First-principles data

When the point defect Ga_Ge (site 4 of 6) in ordered Sn0.2Ge0.6Si0.2 (space group No. 8) (on 1 of 18 sublattice sites) is calculated with r²SCAN (remark: doubtful), the ΔE_sub is -0.01 eV. When the point defect Te_Ta in 2H-Se2Ta (on 1 of 8 sublattice sites) is calculated with HSE06+D3(BJ) (remark: doubtful: this method may have relaxed the cell to another structure than the given one), the ΔE_sub is 4.03 eV. We ran r2SCAN+rVV10 on the point defect Ti_Nb (site 1 of 3) in C2N4Nb5W (space group No. 44) (on 1 of 10 sublattice sites) and found that its ΔE_sub is -0.23 eV. When the point defect Se_S in CS2V2 (space group No. 166) (on 1 of 14 sublattice sites) is calculated with PET-OMAD-S (machine-learned potential) (remark: doubtful: it includes the strain energy of another functional's geometry), the ΔE_sub is 0.33 eV. When the point defect S_Se (site 1 of 8) in ordered TaW0.5Mo0.5Se4 (space group No. 156) (on 1 of 24 sublattice sites) is calculated with HSE06+D3(BJ), the ΔE_sub is -0.58 eV. When In substituting for Hg in BeHgS2 (space group P-4m2) (1 in 8) is calculated with r2SCAN+SOC, the ΔE_sub is 0.32 eV. We ran MS1 on the point defect Ga_Zn in Sr4Zn (space group No. 139) (on 1 of 5 sublattice sites) (remark: doubtful: it includes the strain energy of another functional's geometry) and found that its ΔE_sub is -0.47 eV. We ran PET-OMAD-S (machine-learned potential) on the point defect Sb_As in AsNb3Se3 (space group No. 176) (on 1 of 4 sublattice sites) and found that its ΔE_sub is 1.20 eV.